DFT results

Q: What does r2SCAN+rVV10 give for TlSbSeS (Pm)?
A: The ρ is 6.47 g cm⁻³, the ΔE vs. competing phases is 18 meV per atom and the cohesive energy E_c is 3.12 eV per atom.

Q: What does DFT-r2SCAN give for CoRhGe (Pnma) (no spin)?
A: The ρ is 10.31 g cm⁻³, the cohesive energy E_c is 4.83 eV per atom and the total density of states (TDOS) at E_F is 1.011 per eV per atom.

Task: estimate the r2SCAN+U result for ZnCo3Fe8O16 (P1, no. 1).
Answer: ρ 5.26 g cm⁻³ and ΔE vs. competing phases 10 meV per atom

Task: estimate the DFT-r2SCAN result for KAgIrF7 (C2/c, no. 15).
Answer: ρ 4.58 g cm⁻³, ΔE vs. competing phases 43 meV per atom and cohesive energy E_c 3.60 eV per atom

Task: estimate the DFT-r2SCAN result for KCaAu2P2 (P-3m1, no. 164).
Answer: ρ 6.41 g cm⁻³, cohesive energy E_c 3.52 eV per atom and total density of states (TDOS) at E_F 0.16 per eV per atom

Q: What does DFT-r2SCAN give for Sb2O5 (Ima2, no. 46)?
A: The ρ is 4.56 g cm⁻³, the ΔE vs. competing phases is 173 meV per atom and the cohesive energy E_c is 4.00 eV per atom.
In experiments on Sb2O5 (C2/c), the density is 6.7 g/cm³. In experiments on Sb2O5 (cubic), the cohesive energy is 4.0952 eV per atom (0 K).

Task: estimate the DFT-r2SCAN result for ScTaN2 (P63/mmc).
Answer: ρ 9.83 g cm⁻³, cohesive energy E_c 7.26 eV per atom and total density of states (TDOS) at E_F 0.01 per eV per atom

Q: What does DFT-r2SCAN give for Ca4Bi2O7 (P2)?
A: The ρ is 5.45 g cm⁻³, the ΔE vs. competing phases is 90 meV per atom and the cohesive energy E_c is 4.93 eV per atom.